LAK gives Sr₂HfRuO₆ (P4/mbm) an average DOS within approximately ±0.4 eV of the Fermi level of 0.358 states/eV per atom.

DFT-PBEsol predicts that Al8C3Sn3 (C2/m) (at 5 GPa) (remark: doubtful) has an average DOS within approximately ±0.4 eV of the Fermi level of 0.255 states/eV per atom.

DFT-PBE gives Ge₅Si₆C₅ (Cm) (at 4 GPa) an average DOS within approximately ±0.4 eV of the Fermi level of 0.135 states/eV per atom.

DFT-PBE gives La₂CoIn₅Ga₅ (I4̄m2) an average DOS within approximately ±0.4 eV of the Fermi level of 0.393 states/eV per atom.

DFT-PBE predicts that Nb₇Co₆ μ phase (+3% biaxial strain in the (0001) plane) has an average DOS within approximately ±0.4 eV of the Fermi level of 1.137 states/eV per atom, an elastic strain energy of 26.16 meV/atom and an avg. in-plane stress (+ = tension) of 9.780 GPa.

DFT-r2SCAN gives Cu₂SnS₃ (Cm) (-1% uniaxial strain along [100]) an average DOS within approximately ±0.4 eV of the Fermi level of 0.323 states/eV per atom, an elastic strain energy of 0.387 meV/atom and a uniaxial stress σ (positive in tension) of -0.570 GPa.

DFT-PBE gives Nb₂AsP (Cm) an average DOS within approximately ±0.4 eV of the Fermi level of 0.299 states/eV per atom.

optB88-vdW predicts that ZrTaAlC (P6̄m2) has an average DOS within approximately ±0.4 eV of the Fermi level of 0.345 states/eV per atom.